Calculated properties

Ag<sub>3</sub>BaSb<sub>2</sub> [P-1, No. 2], neutral vacancy on the Sb sublattice (VSb) (5-fold site), 24-atom cell by r2SCAN → mean outward shift of the defect site's first shell of neighbours -0.114 Å, largest shift of a host atom 0.346 Å
ordered K<sub>2</sub>AgAuSe<sub>1.5</sub>S<sub>0.5</sub> [Imm2, No. 44] by r2SCAN → density 5.370 g/cm³, mean distance to the nearest neighbour 2.826 Å, lattice constant a 4.481 Å, lattice constant b 18.57 Å, lattice constant c 7.692 Å, mean distance from S to its 3 nearest neighbours 2.518 Å